Q: What does LC-ωPBE-D3(BJ)/SMD//B3LYP-D4 give for the aqueous reaction Si(NH2)3-NHSi(OH)3 + HF + H3O⁺ (Si–N cleavage, silicon nitride cluster model) (explicit solvation by 3 extra waters, 1 molar etchant in preassociated form, associative channel) (remark: this method missed its lab check)?
A: The Gibbs energy of the eighth transition state relative to the separated reactants (Si-N breaks, 25 °C) is -106.0 kJ/mol and the free energy of the product complex with respect to the isolated reactants at 25 °C is -192.4 kJ mol⁻¹.

Q: What does r2SCAN-D4/SMD//B3LYP-D4 give for aqueous Si–N cleavage of the Si(NH2)2(OH)-NHSiH3 cluster model of SiN_x with water as the reactant and H3PO4 as the promoter (with 3 extra explicit water molecules and 1 M etchant, via an associative route) (remark: this method missed its lab check)?
A: The Gibbs energy of the eighth transition state relative to the separated reactants (Si-N breaks, 25 °C) is -26.9 kJ/mol and the free energy of the product complex with respect to the isolated reactants at 25 °C is -57.8 kJ mol⁻¹.

Q: What does r2SCAN-D4/SMD//B3LYP-D4 give for H3PO4-assisted hydrolysis of the Si–N bond in SiH(NH2)2-NHSiH3 (a cluster model of H-rich nitride or polysilazane) in aqueous solution (with 3 extra explicit water molecules and 1 M etchant, via an associative route) (remark: this method missed its lab check; no saddle was found, so a constrained structure stands in for it)?
A: The Gibbs energy of the eighth transition state relative to the separated reactants (Si-N breaks, 25 °C) is -30.5 kJ/mol.